DFT results

compound	case	functional	net Bader charge of the reacting Cu atom at the TS [e]	net Bader charge of the reacting Hf atom at the TS [e]	net Bader charge of the reacting Cl atom at the TS [e]
clean Cu(111) surface	reaction HfCl4 → HfCl3* + Cl* at a full inhibitor layer of acetylacetone (enol) (bound by Hacac → C5H7O2* + ½ H2; 2.7 per nm²), less one molecule per cell,, A = 1.48 nm² per cell	r2SCAN+rVV10	0.01	2.20	-0.62